{"compound": "SnSi7C8", "space_group": "R3m", "method": "DFT (r2SCAN)", "a-axis length [Å]": 3.139, "c lattice constant [Å]": 61.88}
{"compound": "Bi4 I1 Na1 O6", "space_group": "P6/mmm", "method": "DFT (PBEsol)", "a-axis length [Å]": 6.014, "c lattice constant [Å]": 9.521, "mass density [g cm⁻³]": 6.023, "average nearest-neighbour interatomic distance [Å]": 2.349, "average distance between Na and its 12 nearest neighbours [Å]": 3.418}
{"compound": "graphite (C)", "space_group": "P6₃/mmc", "method": "rev-vdW-DF2", "a-axis length [Å]": 2.465, "c lattice constant [Å]": 6.578, "mass density [g cm⁻³]": 2.304, "average nearest-neighbour interatomic distance [Å]": 1.423, "average spacing between adjacent layers [Å]": 3.289, "measured": "a = 2.461, c = 6.707 Å (graphite α, hexagonal, 293 K), density 3.52 g/cm³ (hexagonal diamond (lonsdaleite, 2H), theoretical density from lattice constants)"}
{"compound": "Ge2 Si1 Sn1", "space_group": "Pmm2", "method": "DFT (PBEsol)", "a-axis length [Å]": 4.107, "b lattice parameter [Å]": 4.138, "c lattice constant [Å]": 5.853}
{"compound": "C5 Si3", "space_group": "P4̄3m", "system": "point defect Al_C (next to 1 C), 1 in every 40 substituted", "method": "DFT (PBEsol)", "a-axis length [Å]": 4.212, "average distance from the impurity site to its closest neighbour [Å]": 1.877, "relative change in volume per atom [%]": 2.397}
{"compound": "Li2MgAg4Cd", "space_group": "R-3m", "system": "Al substituting for Cd, 1 in 4", "method": "DFT (PBE)", "a-axis length [Å]": 4.622, "c lattice constant [Å]": 22.61, "average distance from the dopant site to its 8 nearest neighbors [Å]": 2.729, "relative change in volume per atom [%]": -1.474}
{"compound": "Ge1 S2 Se2 Sn1", "space_group": "C2", "method": "DFT (PBEsol)", "a-axis length [Å]": 8.155, "b lattice parameter [Å]": 9.727, "c lattice constant [Å]": 5.685, "mass density [g cm⁻³]": 4.219, "average nearest-neighbour interatomic distance [Å]": 2.308, "average distance between Ge and its 4 nearest neighbours [Å]": 2.297}
{"compound": "Ag1 Cl6 Cs2 Y1", "space_group": "Fm3̄m", "system": "point defect Ba_Y, 1 in every 4 substituted", "method": "DFT (PBEsol)", "a-axis length [Å]": 10.67, "average distance from the dopant site to its 6 nearest neighbors [Å]": 2.932, "relative change in volume per atom [%]": 2.851}
{"compound": "Ge7 Si3", "space_group": "Cm", "system": "point defect P_Ge (site 1 of 7), 1 in every 21 substituted", "method": "DFT (PBEsol)", "a-axis length [Å]": 6.862, "b lattice parameter [Å]": 3.965, "c lattice constant [Å]": 16.27, "average distance from the dopant site to its 4 nearest neighbors [Å]": 2.403, "relative change in volume per atom [%]": -0.470}
{"compound": "Co1 Ni3 Si4", "space_group": "Pm", "system": "point defect Al_Si (site 3 of 4), 1 in every 16 substituted", "method": "DFT (PBEsol)", "a-axis length [Å]": 5.222, "b lattice parameter [Å]": 3.160, "c lattice constant [Å]": 5.700, "average distance from the dopant site to its 8 nearest neighbors [Å]": 2.457, "relative change in volume per atom [%]": 0.415}
{"compound": "Ge3Si", "space_group": "P-4m2", "method": "DFT (PBEsol)", "a-axis length [Å]": 3.964, "c lattice constant [Å]": 5.605, "mass density [g cm⁻³]": 4.638, "average nearest-neighbour interatomic distance [Å]": 2.418, "average distance between Ge and its 4 nearest neighbours [Å]": 2.434}
{"compound": "B6Sb5N", "space_group": "P31m", "system": "Si substituting for B (site 3 of 3), 1 in 18", "method": "DFT (PBE)", "a-axis length [Å]": 6.162, "c lattice constant [Å]": 5.901, "average distance from the impurity site to its closest neighbour [Å]": 1.881, "relative change in volume per atom [%]": 2.492}